DFT results

At the r2SCAN meta-GGA level, CaMg2Sn3 [Cmmm] shows a spectral reflectance R(λ) at 450 nm of 68 %, a spectral reflectance R(λ) at 550 nm of 64 %, a spectral reflectance R(λ) at 633 nm of 70 % and a spectral reflectance R(λ) at 650 nm of 71 %.